Calculated properties

Ga/P co-substituted Pca2₁ Hf0.5Zr0.5O2 (Ga on 6.25% of cation sites, P on 6.25% of cation sites), stress-free, one quasi-random Hf14Zr14Ga2P2O64 cell | r2SCAN+rVV10 | mean Bader charge on Ga atoms: 1.99 e | mean Bader charge on Hf atoms: 2.73 e | mean Bader charge on Zr atoms: 2.69 e | mean Bader charge on P atoms: 3.85 e | mean Bader charge on O atoms: -1.37 e